With a collision-limit estimate on CCSD(T)//PBE0-D3(BJ), we obtain for the gas-phase reaction AlF3(C2H4) → AlF3 + C2H4 (remark: not checked against measurements) a log10 of the upper limit to the high-pressure-limit rate constant (s⁻¹) at 200 °C of 9.7, a log10 of the upper limit to the high-pressure-limit rate constant (s⁻¹) at 300 °C of 10.9 and a log10 of the upper limit to the high-pressure-limit rate constant (s⁻¹) at 400 °C of 11.7.